First-principles data

BaMgZn2Ga (Imm2); r²SCAN; interband contribution to ε_2 at 3 eV: 12; interband contribution to ε_2 at 5 eV: 3.9